Simulation summary

With PET-OMAD-S (machine-learned potential), we obtain for B2 MgAg (Pm-3m, No. 221) ([110] axis strained uniaxially by -1.5%) (remark: without LO-TO splitting) a maximum zone-center phonon frequency (no LO-TO splitting) of 216 cm-1.

In the lab, Si0.8Ge0.2 (alloy, Fd-3m) shows a Young's modulus of 141 GPa (polycrystal, n-type, ball milled, spark plasma sintered, nanoindentation), a Poisson's ratio of 0.235 (polycrystal, n-type, ball milled and hot pressed) and a nanoindentation hardness of 13.7 GPa (polycrystal, n-type, ball milled, spark plasma sintered). Calculations on GeSi4 (C2/m, No. 12) with PET-OMat-S (machine-learned potential) yield a modulus of rigidity (Hill average) of 57.17 GPa, a Hill Young's modulus EH of 138.9 GPa, an isotropic Poisson ratio (VRH) of 0.215, a Vickers hardness HV from an empirical formula of 8.633 GPa, a polycrystalline longitudinal sound velocity of 7.332 km/s and a S-wave velocity of the polycrystalline material of 4.420 km/s.

Calculations on GdAuSn (F-43m, No. 216) with DFT (PBEsol) yield an isotropic Poisson ratio (VRH) of 0.296, a polycrystalline longitudinal sound velocity of 3.675 km/s, a S-wave velocity of the polycrystalline material of 1.977 km/s and a Debye temperature ΘD from the average sound velocity of 225.1 K.

Calculations on a nanosheet of MoSe2 with HSE06@PBE yield a valence band maximum below the vacuum level of 5.39 eV.

Calculations on In5AlP6 (P3m1, No. 156) with PET-OMat-S (machine-learned potential) yield a cell volume per atom of 25.4 Å^3/atom.

Calculations on K6Si2O7 (P21/c, No. 14) ([010] axis strained uniaxially by +2.4%) with r2SCAN meta-GGA yield a maximum distance from Si to its first-shell neighbors of 1.687 angstrom and a mean lateral strain ε_lat of -0.831 %.

Calculations on Hf2Nb2TiC5 (R3m, No. 160) with DFT (PBEsol) yield a cell volume per atom of 11.3 Å^3/atom.

With DFT (PBEsol), we obtain for NaSn3 (Pm-3m, No. 221) ([001] axis strained uniaxially by -1.2%) an average DOS within approximately ±0.2 eV of the Fermi level of 0.430 states/eV per atom, a strain-induced change in total energy of 0.675 meV per atom and a uniaxial stress (tension positive) of -0.526 GPa.